Calculations on a single Pt adatom at an A step (with a square microfacet) of Ir(111) with DFT-PBEsol (remark: the same calculation in r2SCAN+rVV10 missed its lab check on metal adatoms) yield an adsorption energy at the step's foot, from the free atom (negative if bound) of -6.727 eV.

Calculations on the Si–H bond-breaking reaction of Si(GeH₃)₃–H, a cluster model for SiGe, with NH₂O⁻(aq) (associative pathway, 3 additional explicit waters, etchant concentration 1 mol/L) with ωB97M-V/SMD//B3LYP-D4 (remark: this method missed its lab check) yield a Gibbs energy of the reactant complex relative to the separated reactants (25 °C) of 27.3 kJ/mol, a Gibbs energy of the intermediate relative to the separated reactants (adduct, 25 °C) of 3.4 kJ/mol, a Gibbs energy of the second transition state relative to the separated reactants (Si-H breaks and H transfer, 25 °C) of 75.8 kJ/mol and a Gibbs energy of the product complex relative to the separated reactants (25 °C) of -43.7 kJ/mol.

With DFT-r2SCAN, we obtain for an O atom (bonded to 2 Ga and 1 Zn; 2.98 Å from the defect) at an O vacancy (charge +2; the missing O was bonded to 2 Ga and 1 Zn; nearest metals Zn at 1.9 Å, Ga at 1.9 Å, Ga at 3.0 Å, Zn at 3.3 Å and Ga at 3.5 Å) in Ga-Zn-O in the amorphous phase (Ga:Zn at. ratio 2:1) (remark: such values missed their lab check; a learned potential made the glass) a quadrupole coupling C_Q of ¹⁷O of 3.29 MHz and a field-gradient asymmetry η of 0.77.

With DFT-r2SCAN, we obtain for an O atom (bonded to 1 In and 2 Ga; 3.98 Å from the defect) at an O vacancy holding two H (charge +2; as one H on metal and a hydroxyl; the missing O was bonded to 1 In and 2 Ga; nearest metals Ga at 1.8 Å, Ga at 2.0 Å, In at 2.6 Å, In at 3.3 Å and In at 3.3 Å) in In-Ga-O in the amorphous phase (In:Ga at. ratio 2:1) (remark: not checked against measurements; a learned potential made the glass; includes a lasting rearrangement of the glass; without the cell's charged background, about 0.2 eV higher per unit of positive charge; with the core hole its sign may differ) an initial-state O 1s binding-energy shift (relative to its element's mean in the defect-free film) of 0.25 eV and an initial-state O 1s binding-energy shift (relative to the same atom without the defect) of 0.24 eV.

With DFT-HSE06, we obtain for Ga_i near the a-Al₂O₃/a-InGa₃Zn₂O₈ interface (1.8 Å into the amorphous InGa3Zn2O8 from interface 1, bonded to 4 O at charge +3, bonded to 3 O + 1 Zn at charge +1, Fermi level at the VBM of amorphous InGa3Zn2O8, against α-Ga) (remark: one site in one model; not converged with the cell's size; a hybrid's energy for a metal is a doubtful reference; not checked against measurements) a formation energy (charge +2) of -4.83 eV.

Calculations on a pair made of C-site S and a Si vacancy in 4H-carborundum (4H polytype, charge +1, spin 3/2, on the hexagonal site of Si and the quasi-cubic site of C, about Cs symmetry, nucleus: Si with 4 C at 1.85 to 1.90 Å, 1.85 Å from the atom with the most spin, mean of 2 alike) with r²SCAN on HSE06 geometries (remark: a state with opposed spins is lower; the ground state is unsure) yield a net spin on the atom (in its Voronoi cell) of 0.008 electrons.

Calculations on Ga_As near the Al₂O₃/As-terminated GaAs(001) interface (1.5 Å into the GaAs from interface 2, the lower As-terminated (001) face of GaAs against Al2O3, at a site bonded to 1 Al + 1 As + 2 Ga) with DFT-HSE06 (remark: one site in one model; includes a wider rearrangement of the stack; not converged with the cell's size; this method missed its lab check) yield an effective correlation energy U (charge +1) of -0.01 eV and an effective correlation energy U (charge 0) of 0.34 eV.

With r²SCAN ΔSCF, we obtain for a pair made of O-site F and a Hf vacancy in hafnon (hafnium(IV) silicate) (charge -1, atom: O with 1 O at 1.49 Å and 1 Si at 1.70 Å, 1.9 Å from the defect) (remark: such values missed their lab check) an initial-state part of the O 1s shift (relative to the perfect crystal) of 1.82 eV.

Calculations on h-BN-like AlN constrained to flat layers with 16.7% cation-site Y forming continuous columns along [0001] (Al₄₀Y₈N₄₈ supercell, zero stress) with DFT (LDA) (remark: not checked against measurements) yield a lattice constant a of 3.362 Å and a lattice constant c of 4.396 Å.

Calculations on V_Zr-mediated Ag_Zr diffusion in rock-salt zirconium(III) nitride (space group Fm3̄m) (path: the lowest for long-range travel) with DFT-PBEsol (remark: not checked against measurements) yield a migration barrier of 3.40 eV.

Calculations on the reaction O-H* + B(OMe)3 → O-B(OMe)2* + MeOH (first ligand exchange) on α-cristobalite SiO2(101) with 4.9 single silanols per nm² (1.63 nm² cell) with r²SCAN+rVV10 (remark: this method missed its lab check on barriers) yield an activation barrier (from the adsorbed state) of 1.09 eV, a transition-state energy (relative to the separated reactants) of 0.14 eV, a reverse barrier (from the adsorbed products) of 0.94 eV and an overall barrier (largest rise from any state to a later one, desorption included) of 1.09 eV.

Calculations on the aqueous oxidation of the Si-Si bond of SiH(OH)-SiH2 in the ring SiH(OH)(SiH2)5 (a cluster model of amorphous silicon) by peracetic acid (reactants plus 3 explicit H2O, etchant conc. 1 M, multistep oxidative route) with ωB97M-V/C-PCM//B3LYP-D4 (remark: this method missed its lab check) yield a Gibbs energy of the reactant complex relative to the separated reactants (25 °C) of 26.8 kJ/mol, a Gibbs energy of the intermediate relative to the separated reactants (adduct, 25 °C) of 79.1 kJ/mol, a Gibbs energy of the second transition state relative to the separated reactants (Si-O forms, Si-Si breaks and O-O breaks, 25 °C) of 92.6 kJ/mol and a Gibbs energy of the product complex relative to the separated reactants (25 °C) of -503.0 kJ/mol.

Calculations on a bilayer of SnSSe (S-Sn-Se from the bottom) on SnSe2 midway between AbC AcB and AbC BaC stacking (sites lettered from the bottom, anions in capitals, strained to a common lattice) with optB86b-vdW (remark: not checked against measurements) yield an electrostatic potential step (vacuum above minus below) of 225.6 mV.

Calculations on the gas-phase dissociation Fe(iPr-amd)2⁺ → Fe(iPr-amd) + iPr-amd⁺ (rearranged) (iPr-amd: N,N'-diisopropylacetamidinato) with ωB97M-V//ωB97X-D3(BJ) (remark: not checked against measurements; a ground state's spin is unsure) yield a dissociation energy at 0 K of 3.84 eV.

Calculations on MgZnO2 (Pmc21) with Sn on 12.5% of the Zn sites (2.6×10²¹ cm⁻³) (ordered alloy, periodic array of neutral dopants, at the undoped r2SCAN lattice, no spin-orbit coupling) with DFT-r2SCAN (remark: not checked against measurements; the host is distorted throughout the cell; the conduction band edge is ill-defined) yield a shift on doping of the lowest level into which the conduction band edge splits of -1.655 eV, a spectral weight of the lowest level into which the conduction band edge splits of 44 %, a shift on doping of the second-lowest level into which the conduction band edge splits of 1.088 eV and a spectral weight of the second-lowest level into which the conduction band edge splits of 48 %.

Calculations on the etch step *InCl + Cl2(g) → *InCl-Cl + Cl (on 1 As), where Cl is shared with In (Cl2 splitting its Cl-Cl bond; once the site has reacted with 1 Cl2) on unpassivated InAs(110) surface (cell area 1.57 nm²) with r²SCAN+rVV10 (remark: the saddle covers only a later part of the step) yield a Bader charge of the reacting In atom at the transition state of 1.17 e and a Bader charge of the reacting As atom at the transition state of -0.12 e.

Calculations on *AlH(CH₃)₂ decomposition to *AlH(CH₃) + *CH₃ over the Al-terminated (110) facet of Al₃Ti already covered by 10.0 Cl adatoms per nm² (A = 1.4 nm²) with harmonic transition-state theory on optB88-vdW//rev-vdW-DF2 (remark: the same calculation in rev-vdW-DF2 missed its lab check on clean surfaces' barriers; the layer has a lower arrangement that the search missed; the surface itself rearranges; may include a further rebuilding of the surface; any barrier to entering the layer is left out; only an estimate, as no saddle converged) yield a log10 of the reaction probability per collision from the gas (300 °C, if the layer doesn't block it) of -3.5.

Calculations on one CO2 molecule in amorphous As2Se3 (at one cell's bottleneck, centred 1.16 Å from the nearest atom of the undisturbed glass, closest contact O to As 2.84 Å) with rev-vdW-DF2 on r²SCAN+rVV10 geometries (remark: not checked against measurements; a learned potential made the glass) yield a barrier to permeation (highest point of the easiest path through the glass, relative to the free gas) of 0.78 eV and a barrier to diffusion (highest point of the easiest path through the glass, relative to the lowest site) of 0.75 eV.

With HSE06 on r²SCAN geometries, we obtain for a Zn atom (bonded to 5 O; 3.83 Å from the defect) at interstitial H (charge -1; as a hydroxyl; nearest metals Ga at 2.4 Å, Zn at 2.4 Å, In at 2.7 Å, Ga at 3.0 Å and Ga at 3.0 Å) in amorphous In-Ga-Zn oxide (In:Ga:Zn = 1:3:2) (remark: such values missed their lab check; a learned potential made the glass; metals trap two of the electrons, and in HSE06 such forms are almost never as stable as charge +1) a quadrupole coupling C_Q of ⁶⁷Zn of -18.8 MHz.

With r²SCAN+rVV10, we obtain for a free-standing (100) film of 6 cation layers cut from polar orthorhombic (Pca21) Hf0.5Zr0.5O2 (polar axis c, Hf and Zr in alternate planes, with 2 × (O added as a peroxide) on each face per 26 Å² cell) (remark: not checked against measurements; the bare film is only metastable) an energy change from the bare film (per O added as a peroxide, taking up O2, negative if favorable) of 0.304 eV and a change in ionisation energy from the bare film (from the bulk band edge, mean of both faces) of 1.17 eV.

With LAK with a full core hole on r²SCAN geometries, we obtain for an O atom (neighbours Zn at 1.93 Å (which has 5 O), Zn at 1.97 Å (4 O), Zn at 1.98 Å (4 O), Zn at 1.98 Å (4 O)) in amorphous In-Zn oxide (In:Zn = 1:2) (defect-free, quenched sample 3, 1 eV broadening, energy scale calibrated to ZnO's measured peak) (remark: such values missed their lab check; a learned potential made the glass) an onset of the O K-edge absorption (where the cross-section reaches 0.25 Mb) of 532.02 eV, a centroid of the O K-edge absorption (over 528 to 548 eV) of 539.11 eV, a peak energy of the O K-edge absorption (1st of 5 peaks) of 534.1 eV, a peak energy of the O K-edge absorption (2nd of 5 peaks) of 537.1 eV, a peak energy of the O K-edge absorption (3rd of 5 peaks) of 540.3 eV and a peak energy of the O K-edge absorption (4th of 5 peaks) of 542.5 eV.

Calculations on the reaction Al(CH3CH(CH2)CH3)3* → Al(CH3CH(CH2)CH3)2* + CH3CH(CH2)CH3* on Al/Sc-terminated Al3Sc(111) precovered with 10.3 Sc per nm² (A = 2.03 nm²) with r²SCAN+rVV10//rev-vdW-DF2 (remark: the same calculation in rev-vdW-DF2 missed its lab check on clean surfaces' barriers; the surface itself rearranges; may include the slab's own magnetism; no saddle was found on the path) yield an energy of the proposed path's top above the adsorbed reactant of 0.43 eV, an energy of the proposed path's top relative to the gas-phase reactant of -3.11 eV and an energy of the proposed path's top less that on the clean surface, both relative to the gas of -1.76 eV.

Calculations on hydrogen interstitial in low-density a-InGaZnO₄ with a density of 4.75 g cm⁻³ (independent structural model 3 with 168 atoms) with DD-PBE0 + transition-state theory with r²SCAN prefactors (remark: a learned potential made the glass; the activation energy is too high, to judge by measurements) yield a log10 of the defect's diffusivity in cm²/s (charge +1, at 100 °C) of -23.5, a log10 of the defect's diffusivity in cm²/s (charge +1, at 200 °C) of -18.9 and a log10 of the defect's diffusivity in cm²/s (charge +1, at 300 °C) of -15.9.

Calculations on the reactant complex of the gas-phase protolysis Si(CH3)2(N(CH3)2)(OCH3) + CH3OH → Si(CH3)(N(CH3)2)(OCH3)2 + CH4 (spin singlet) with ωB97X-D3(BJ) yield a Si-C distance (bond that the reaction breaks) of 1.86 Å, a Si-C Mayer bond order (bond that the reaction breaks) of 1.20, a H-O distance (bond that the reaction breaks) of 0.97 Å, a H-O Mayer bond order (bond that the reaction breaks) of 0.95, a Si-O distance (bond that the reaction forms) of 3.70 Å and a Si-O Mayer bond order (bond that the reaction forms) of 0.03.

With transition-state theory on PBEsol with r²SCAN+rVV10's prefactor, we obtain for a single Zr adatom at an A step (with a square microfacet) of Cu(111) (remark: the same calculation in r2SCAN+rVV10 missed its lab check on barriers; the adatom is metastable, as it's lower once it enters or rearranges the surface; only a scale, as the barrier is under 3 kT) a rate per path of hopping on the terrace (25 °C) of 2.6e+11 s⁻¹, a rate per path of hopping on the terrace (100 °C) of 3.7e+11 s⁻¹, a rate per path of hopping on the terrace (250 °C) of 5.7e+11 s⁻¹ and a rate per path of hopping on the terrace (400 °C) of 7.3e+11 s⁻¹.

With transition-state theory with Eckart tunneling on PW6B95-D3(BJ)//ωB97X-D3(BJ), we obtain for ReF₆ + TiCl₄ → ReClF₅ + TiCl₃F (gas-phase ligand exchange) (remark: not checked against measurements; strong spin-orbit coupling is left out) a log10 of the rate constant in cm³ molecule⁻¹ s⁻¹ (100 °C, high-pressure limit) of -22.2, a log10 of the rate constant in cm³ molecule⁻¹ s⁻¹ (200 °C, high-pressure limit) of -20.7, a log10 of the rate constant in cm³ molecule⁻¹ s⁻¹ (300 °C, high-pressure limit) of -19.7 and a log10 of the rate constant in cm³ molecule⁻¹ s⁻¹ (400 °C, high-pressure limit) of -19.0.

Calculations on interstitial H (charge +1; 1.4 Å into the Si0.75Ge0.25 from the interface; nearest its centre are H at 0.0 Å, Si at 1.6 Å and Si at 1.7 Å) in a stack of SiO₂ on (110)-oriented Si₀.₇₅Ge₀.₂₅ strained to match the silicon lattice with PBEsol on HSE06 geometries (remark: atoms' shifts narrowly missed their lab check; one small model of the interface) yield an initial-state Si 2p binding-energy shift caused by the defect (one atom 1.6 Å from the defect's centre) of 0.88 eV, an initial-state Si 2p binding-energy shift caused by the defect (one atom 1.7 Å from the defect's centre) of 1.03 eV, an initial-state O 1s binding-energy shift caused by the defect (one atom 2.5 Å from the defect's centre) of 0.62 eV, an initial-state Si 2p binding-energy shift caused by the defect (one atom 3.0 Å from the defect's centre) of 0.38 eV, an initial-state Si 2p binding-energy shift caused by the defect (one atom 3.1 Å from the defect's centre) of 0.38 eV and an initial-state Si 2p binding-energy shift caused by the defect (mean over 2 atoms 3.2 Å from the defect's centre) of 0.47 eV.

With DFT-r2SCAN, we obtain for a pair made of O-site S and a Hf vacancy in monoclinic hafnium(IV) oxide (energetically preferred configuration in each charge state) (remark: not checked against measurements) a lowest principal value of the elastic dipole (positive if it expands the crystal) (charge -4, Fermi level at the valence band top) of 4.2 eV, a middle principal value of the elastic dipole (positive if it expands the crystal) (charge -4, Fermi level at the valence band top) of 11.8 eV and a highest principal value of the elastic dipole (positive if it expands the crystal) (charge -4, Fermi level at the valence band top) of 25.0 eV.

Calculations on Cl₂* → 2 Cl* on the Si-terminated (111) surface of NiSi₂ with r²SCAN+rVV10//rev-vdW-DF2 (remark: the same calculation in rev-vdW-DF2 missed its lab check; no saddle, as the path falls straight to the products; a reactant or product has no intact minimum) yield an energy of the proposed path's top relative to the gas-phase reactant of -0.26 eV.

With RPBE on rescaled r²SCAN geometries, we obtain for interstitial C in TiSi₂ (titanium disilicide) (space group Cmcm) (in 1 bar CH₄ + 1 bar H₂, provided no compound precipitates) (remark: not checked against measurements) a log10 of the solubility in C atoms per host atom (100 °C) of -40.8, a log10 of the solubility in C atoms per host atom (400 °C) of -20.5 and a log10 of the solubility in C atoms per host atom (800 °C) of -10.9.

Calculations on the reaction Rh(Me-amd)(CO)2* + O* → Rh(CH3NC(CH3)NCH2)(CO)2* + OH* on Rh(111) precovered with 10.2 O per nm² (1.57 nm² cell, Me-amd: N,N'-dimethylacetamidinate) with optB88-vdW//rev-vdW-DF2 (remark: the same calculation in rev-vdW-DF2 missed its lab check on clean surfaces' barriers; the barrier may be too high, as the path starts above the reactants' lowest state; the clean surface's cell may differ in width; it binds differently on the clean surface) yield an energy of the transition state less that on the clean surface, both relative to the gas of 2.42 eV.

Calculations on the elementary step SiH₃CH₃* → CH₃* + SiH₃* on NiSi(111) (Ni/Si termination) precovered with 6.9 Cl per nm² (A = 1.16 nm²) with RPBE//rev-vdW-DF2 (remark: the layer rearranges into a higher form than its reference, and a lower one may exist; the barrier may be too high, as the path starts above the reactants' lowest state; the saddle has no imaginary mode on a rigid slab) yield a reverse activation barrier from the separately adsorbed products of 2.20 eV.